With PBEsol, we obtain for AgAuAl2S4 (silver gold aluminum sulfide) (space group I-4) (remark: doubtful: the cell and its end members may not have kept one structure) an energy of mixing ΔE_mix (reference states: AgAlS2 and AuAlS2, both in space group I-42d) of -0.613 meV/atom.